DFT results

ThAl in Cmcm
functional: r²SCAN
remark: the magnetic order is undecided
net magnetic moment μ: 0.23 Bohr magnetons per atom

Lu3Ir2Ge3 in Cmcm, orthorhombic
functional: r²SCAN
net magnetic moment μ: 0.00 Bohr magnetons per atom